Q: What does r2SCAN+U give for green phase BaSm2CuO5?
A: The maximum sphere-projected spin moment ms without 4f moments is 0.65 Bohr magnetons and the stabilization energy of the best altermagnetic state over the best competing magnetic state is -1.1 meV per magnetic atom.

Q: What does r²SCAN give for Ca3AuIn3Sn2 in P-62m?
A: The small-sphere absorption in water over the 400–700 nm range is 14 μm²/μm³ and the small-sphere absorption in water over the 700–1350 nm range is 3.3 μm²/μm³.